HSE06 predicts that Br8HgK3Rb3 (R-3m) has a computed Eg^dir of 3.43 eV, a computed band gap in the presence of spin-orbit coupling of 3.36 eV and a computed minimum direct band gap with spin-orbit coupling of 3.39 eV.
GW (G0W0 from r2SCAN) gives CrO6Y2 (C2/c) a computed Eg^dir of 3.75 eV, a VBM quasiparticle weight Z of 0.74, a spectral weight of the quasiparticle peak at the CBM of 0.72, a computed band gap in the presence of spin-orbit coupling of 3.75 eV and a computed minimum direct band gap with spin-orbit coupling of 3.75 eV.